Calculated properties

CrN (I4/mmm, tetragonal) (-4.5% biaxial strain in the (001) plane, other dimensions held) was studied in PBEsol, where its magnetic moment equals 0.00 μB per atom.

Within vdW-DF2, BiNa (P4/mmm, tetragonal) is found to have a resistivity times mean free path, ρλ (in the basal plane) of 10.48 10⁻¹⁶ Ω m² and a resistivity times mean free path, ρλ (along c) of 27.38 10⁻¹⁶ Ω m².

Within PET-MAD-S 1.6 (machine-learned potential), PbHfBa2O6 (P4/mmm, tetragonal) is found to have a volume of 15.2 Å³ per atom.

Within r²SCAN, dhcp Pd (+2% biaxial strain in the (0001) plane) is found to have a density of states within about 0.2 eV of the Fermi level of 2.220 states/eV per atom and a mean Fermi velocity of 2.158 10⁵ m/s.